{"formula": "Ge-doped polar orthorhombic Hf₀.₅Zr₀.₅O₂ (Pca2₁) with Ge on 6.25% of cation sites", "case": "(001)-oriented film at +1% epitaxial strain, biaxial, one Hf₁₅Zr₁₅Ge₂O₆₄ special quasirandom structure, uniform switching in which polar layers become spacers and vice versa", "xc": "r2SCAN+rVV10", "remark": "not checked against measurements; the path passes a structure below both polar states", "ferroelectric switching barrier [meV per formula unit]": 13.3}
{"formula": "fluorinated α-Al2O3(0001), with 15.3 F per nm²", "case": "ligand transfer F* + BCl3 → Cl* + BFCl2, which hands Cl to a top Al atom (originally bonded to 3 O and 3 F; already with 2 Cl in place of as many F), 1.37 nm² cell", "xc": "transition-state theory on rev-vdW-DF2//r2SCAN+rVV10", "remark": "r2SCAN+rVV10 missed its lab check on barriers; a lower path may exist; a surface atom is also pulled from its site; this method's largest rise lies between other states", "lg(r/s⁻¹) per free surface site at 150 °C, starting from the gas at a pressure of 1 Torr": -12.0, "lg(r/s⁻¹) per free surface site at 250 °C, starting from the gas at a pressure of 1 Torr": -8.9, "lg(r/s⁻¹) per free surface site at 350 °C, starting from the gas at a pressure of 1 Torr": -6.7, "log10 of the surface reaction rate constant in s⁻¹ at 150 °C, from the adsorbed state": -4.3, "log10 of the surface reaction rate constant in s⁻¹ at 250 °C, from the adsorbed state": -0.6, "log10 of the surface reaction rate constant in s⁻¹ at 350 °C, from the adsorbed state": 1.8}
{"formula": "the reaction CF3C(O)2CHC(CF3)O* → hfac* + O* on Cu(111)", "case": "hfac: hexafluoroacetylacetonate", "xc": "harmonic transition-state theory on rev-vdW-DF2", "remark": "this method missed its lab check on barriers", "log₁₀ of the forward rate constant k_f (s⁻¹) at 200 °C": 9.6, "log₁₀ of the forward rate constant k_f (s⁻¹) at 300 °C": 10.3, "log₁₀ of the forward rate constant k_f (s⁻¹) at 400 °C": 10.8, "log10 of the reverse rate constant in s⁻¹ at 300 °C, per site at unit coverages": 9.8}
{"formula": "gaseous ScCl3", "case": "name: scandium trichloride", "xc": "ωB97X-D3(BJ)", "Sc Hirshfeld charge [e]": 0.70, "Hirshfeld charge per Cl atom [e]": -0.23}
{"formula": "clean Si(001)-2×1, strained by −1.5% in its plane", "case": "reaction Al (second layer) + Si (top layer) → Al (top layer) + Si (second layer) (direct exchange between the top two layers; the two bonded atoms swap places directly, with no adatom or vacancy to help), 2.29 nm² cell", "xc": "HSE06-D3(BJ)//r2SCAN+rVV10", "remark": "not checked against measurements; its electronic state is in doubt; the reference surface relaxed to a lower form", "activation energy [eV]": 1.44, "reverse activation energy [eV]": 1.89}
{"formula": "amorphous indium zinc oxide with an atomic In:Zn ratio of 5:1", "case": "In atom (bonded to 5 O; 2.97 Å from the defect) at interstitial H (charge +1; as a hydroxyl; nearest metals In at 2.6 Å, In at 2.7 Å, In at 2.7 Å, In at 2.8 Å and In at 3.0 Å)", "xc": "HSE06 on r2SCAN geometries", "remark": "such values missed their lab check, which had only other elements; a learned potential made the glass", "C_Q(¹¹⁵In) [MHz]": 219}
{"formula": "gas-phase protolysis Rh(Me-amd)(CO)2 + HCl → RhCl(CO)2 + HMe-amd", "case": "HMe-amd: N,N'-dimethylacetamidine, Me-amd: N,N'-dimethylacetamidinate", "xc": "ωB97X-D3(BJ)", "bond length r(Rh–N) (reactant 1, reacting bond) [angstrom]": 2.07, "Mayer bond order in reactant 1 of the Rh–N bond involved in the reaction": 0.93, "Hirshfeld partial charge on the Rh atom of the first reactant [e]": 0.22, "reacting H-Cl bond distance in reactant 2 [angstrom]": 1.28, "MBO of the reacting H–Cl bond in reactant 2": 0.99}
{"formula": "Ru(0001) (clean surface)", "case": "reaction [C4H8S]H* + RuO4 → [C4H8S]ORuO2(OH)* at a full inhibitor layer of butanethiol (bound by BuSH → C4H9S* + ½ H2; 5.7 per nm²), 1.57 nm² of surface per supercell", "xc": "r2SCAN+rVV10", "remark": "not checked against measurements", "apparent barrier (transition state vs. separated reactants) [eV]": 0.13, "E(adsorbed products) − E(separated reactants) [eV]": -1.82}
{"formula": "gas-phase ion-pair dissociation e⁻ + FeCl₂(CO)₃ → FeCl(CO)₃⁺ + Cl⁻ + e⁻", "xc": "ωB97M-V//ωB97X-D3(BJ)", "remark": "not checked against measurements; a ground state's spin is unsure", "thermodynamic threshold energy at 0 K [eV]": 6.96}
{"formula": "a-Si₃N₄ slab terminated by NH₂ (4.3 nm⁻²) and NH (4.3 nm⁻²)", "case": "dicarbonyl(cyclopentadienyl)(ethyl)ruthenium adsorbed, 1.16 nm² of surface per supercell", "xc": "r2SCAN+rVV10", "remark": "one patch of a glass that a learned potential made; the slab has a lower form", "nearest-neighbor distance from the molecule's C to surface H [angstrom]": 2.48, "sum of the Bader net atomic charges over the adsorbed molecule [e]": -0.03}
{"formula": "m-zirconium(IV) oxide", "case": "O-site Te, O site type: 3 × Zr at mean 2.09 Å, spin polarization 1 μB at q = +1 and 0 μB at q = 0", "xc": "DFT-r2SCAN", "remark": "it has rearranged away from the named sites; one charge is never the lowest (negative U); the host also self-traps holes; from an extrapolated curve; such barriers missed their lab check, and real ones can be far lower", "height of the crossing point above the initial-state minimum in the configuration coordinate diagram, hole capture at q = 0 [eV]": 0.49}
{"formula": "amorphous In-Ga-Zn oxide (In:Ga:Zn = 1:1:2)", "case": "Ga atom (bonded to 4 O; 3.72 Å from the defect) at an O vacancy (charge 0; the missing O was bonded to 1 In, 1 Ga and 2 Zn; nearest metals Zn at 1.6 Å, Zn at 1.7 Å, In at 2.1 Å, Ga at 2.9 Å and Ga at 3.7 Å)", "xc": "LAK on r2SCAN geometries", "remark": "such values missed their lab check; a learned potential made the glass; includes a lasting rearrangement of the glass", "⁷¹Ga QCC (C_Q) [MHz]": -21.3}
{"formula": "an O vacancy in amorphous Ga-Zn oxide (Ga:Zn = 2:1)", "case": "168-atom sample no. 2, Fermi level at the conduction band minimum, against ½O2", "xc": "DFT-HSE06", "remark": "a learned potential made the glass; not checked against measurements", "min. E_f over sites (charge state +2) [eV]": 3.38, "min. E_f over sites (charge state 0) [eV]": 2.79}
{"formula": "gas-phase dissociative ionization e⁻ + MnMe(CO)3 → MnMe(CO)2 + CO⁺ + 2 e⁻", "xc": "PBE0-D3(BJ)//ωB97X-D3(BJ)", "remark": "not checked against measurements; a ground state's spin is unsure", "thermodynamic threshold energy at 0 K [eV]": 14.74}
{"formula": "interstitial H near the interface of Al2O3 on Al0.25Ga0.75N(0001)", "case": "2.4 Å into the amorphous Al2O3 from interface 1, the Ga face, (0001), of Al0.25Ga0.75N against Al2O3, bonded to 1 O at charge +1, bonded to 3 Al at charge -1, Fermi level at the VBM of Al0.25Ga0.75N, against H2 molecules", "xc": "HISS", "remark": "one site in one model; its depth differs with its charge; not checked against measurements", "ΔH_f (q = +1) [eV]": -2.83}
{"formula": "InGaZnO₄ (amorphous, low density, 5.24 g/cm³)", "case": "O atom (bonded to 1 In, 1 Ga and 1 Zn; 3.40 Å from the defect) at an O vacancy (charge 0; the missing O was bonded to 2 Ga and 1 Zn; nearest metals Ga at 1.5 Å, Ga at 1.6 Å, Zn at 1.9 Å, Zn at 3.1 Å and Ga at 3.7 Å)", "xc": "DFT-r2SCAN", "remark": "such values missed their lab check; a learned potential made the glass", "C_Q(¹⁷O) [MHz]": 5.28, "EFG asymmetry parameter η": 0.20}